Calculated properties

- FrCs$_3$Pt$_2$H$_4$ (space group Amm2): DFT (r2SCAN) average ε$_∞$ 4.510, n$_∞$ (orientational average) 2.124
- Cs$_3$RbAu$_2$Bi$_2$ (space group Pm): DFT (PBEsol) (remark: doubtful) average ε$_∞$ 8.384, n$_∞$ (orientational average) 2.896
- NaLaHfSnO$_6$ (space group R3): DFT (r2SCAN) average ε$_∞$ 4.104, n$_∞$ (orientational average) 2.026, n$_e$ − n$_o$ -0.049
- FrBrCl (space group C2/m), at 1 GPa: AK13 average ε$_∞$ 3.023, n$_∞$ (orientational average) 1.739